Computed values

## BiSbSe<sub>3</sub> (#31)
PET-OMat-S+D3(BJ) (machine-learned potential) results
G<sub>VRH</sub>: 15.74 GPa
polycrystalline Young's modulus (Hill): 40.71 GPa
maximum zone-centre phonon frequency ω<sub>max</sub> of the modelled cell: 200.7 cm^-1
mixing energy relative to Sb<sub>2</sub>Se<sub>3</sub> and Bi<sub>2</sub>Se<sub>3</sub> in the Pnma structure: 5.596 meV atom⁻¹
isotropic Poisson ratio (VRH): 0.293